Computed values

Ga3PSe3 (space group Pmn21) by HSE06 (remark: or more) → hole mass in HSE06, in the heaviest direction 50 mₑ
Ga5P3Se3 (space group Pmm2), carriers: holes by HSE06 (remark: or more) → hole mass in HSE06, in the heaviest direction 50 mₑ